At the r2SCAN level, Sc₂ZrZnN (space group P4/mmm) shows a mean atomic volume of 17.0 A^3/atom.

At the PBEsol level, InAl₂GaAs₂Sb₂ (space group Pm) shows a mean atomic volume of 27.0 A^3/atom.